At the r2SCAN+rVV10 level, ZnHg2Cd2Se5 [R3m, No. 160] shows a heat of formation of -0.52 eV/atom.
According to WC, Al5As3P2 [R3m] (remark: doubtful: it includes the strain energy of another functional's geometry) has a heat of formation of -0.52 eV/atom.
At the r2SCAN level, Pt6CaB2 [P6/mmm, No. 191] shows a heat of formation of -0.65 eV/atom.
At the PBEsol level, ZnLaPt2Al2 [P-3m1] shows a heat of formation of -0.88 eV/atom.
At the HSE06 level, ordered Nb0.5Ta0.5Mo2 [Cmmm, No. 65] shows a heat of formation of -0.17 eV/atom.
At the r2SCAN+D3(BJ)-ATM level, CuScS2 [P3m1, No. 156] shows a heat of formation of -1.58 eV/atom.
At the MS2 level, Hg2Cd2SeSTe2 [Pm, No. 6] (remark: doubtful: it includes the strain energy of another functional's geometry) shows a heat of formation of -0.29 eV/atom.
According to PET-MAD-S 1.6+D3(BJ) (machine-learned potential), TiAg2NaF7 [Cm, No. 8] has a heat of formation of -2.65 eV/atom.
According to PBEsol, Ga2STe2 [Imm2, No. 44] has a heat of formation of -0.39 eV/atom.
At the HSE06 level, Hf4N2AsTe [P-6m2, No. 187] shows a heat of formation of -1.20 eV/atom.
In the lab, MgSe (NaCl type (B1), Fm-3m) shows a formation enthalpy of -272 kJ/mol (298 K). According to MACE-MPA-0+D3(BJ) (machine-learned potential), wurtzite MgSe [P63mc] has a heat of formation of -1.26 eV/atom.
At the WC level, CuHf2Sb3 [P-4m2] (remark: doubtful: it includes the strain energy of another functional's geometry) shows a heat of formation of -0.40 eV/atom.
At the r2SCAN+SOC level, AlY2C [R-3m, No. 166] shows a heat of formation of -0.39 eV/atom.
At the PBEsol level, Sc3S4 [I4/mmm] shows a heat of formation of -2.01 eV/atom.
According to WC, SnAgBa [P-6m2, No. 187] has a heat of formation of -0.53 eV/atom.
At the OFR2 level, NiLaAs [I41md, No. 109] shows a heat of formation of -1.15 eV/atom.
According to r2SCAN, GaTi2P [Cmcm, No. 63] has a heat of formation of -0.89 eV/atom.
At the SG4 level, MoWTaAg [Cmm2, No. 35] shows a heat of formation of 0.24 eV/atom.
According to HSE06+D3(BJ), PSe2S3F [P1, No. 1] has a heat of formation of -0.42 eV/atom.
According to HSE06, B7N2P4As [R3m] has a heat of formation of -0.20 eV/atom.
According to PBEsol, wolframite TaInO4 has a heat of formation of -2.41 eV/atom.
At the r2SCAN level, MoTaTi2Si4 [Pmm2, No. 25] shows a heat of formation of -0.34 eV/atom.
According to PET-OMAD-S (machine-learned potential), MgZnSi2Sb2P2 [C2] has a heat of formation of -0.12 eV/atom.
According to r2SCAN+D3(BJ), ordered MoSe0.5Te1.5 [Pm, No. 6] has a heat of formation of -0.38 eV/atom.
According to MACE-MPA-0 (machine-learned potential), ZnAu2SiS4 [I-4, No. 82] has a heat of formation of -0.33 eV/atom.
According to PBEsol, Si3N2O3 [Cmcm] has a heat of formation of -1.89 eV/atom.
According to WC, Al4Nb2Sc [I4/mmm, No. 139] has a heat of formation of -0.40 eV/atom.
At the r2SCAN level, Al3Cu3Ag2 [R32, No. 155] shows a heat of formation of -0.03 eV/atom.
At the LAK level, InNaS2 [R-3m, No. 166] shows a heat of formation of -1.18 eV/atom.
According to r2SCAN, TlKGe2Br6 [R3, No. 146] has a heat of formation of -1.06 eV/atom.
At the LDA level, GeSSe [P21/c] shows a heat of formation of -0.27 eV/atom.
According to HSE06, Ga2La2Te3Se [Pm, No. 6] has a heat of formation of -1.36 eV/atom.